First-principles data

- potassium sodium rhodium fluoride (K₂NaRhF₆) (Fm3̄m): DFT-HSE06 calculated band gap 4.55 eV
- Li2Ni7 (P-31m): DFT-r2SCAN calculated band gap 0.00 eV
- cesium rubidium yttrium fluoride (Cs₂RbYF₆) (P1̄): DFT-r2SCAN calculated band gap 6.77 eV
- CsC2N2I3 (Pmmn): DFT-HSE06 calculated band gap 4.33 eV
- LaAgSn (P63mc): DFT-PBE calculated band gap 0.00 eV
- potassium bismuth niobium oxide (K₂BiNbO₆) (Amm2): DFT-HSE06 calculated band gap 0.46 eV
- rubidium ferrite (P2₁2₁2₁): r²SCAN+U calculated band gap 3.63 eV
- sodium cobalt fluoride (NaCoF₃) (P2₁/c): r²SCAN+U calculated band gap 3.82 eV
- LiLaSnP2 (R-3m): DFT-r2SCAN calculated band gap 0.21 eV
- CrRuP (Pnma): DFT (LDA) calculated band gap 0.00 eV
- LiRaSF (Cmcm): DFT-r2SCAN calculated band gap 3.15 eV
- VMoAl6 (P4/mmm), no spin: DFT-r2SCAN calculated band gap 0.00 eV